Q: What does HSE06 give for Cd3Sn4GeO8 (space group Pm) (under an applied pressure of 3 GPa)?
A: The theoretical lowest direct band-gap energy E_dir is 1.067 eV.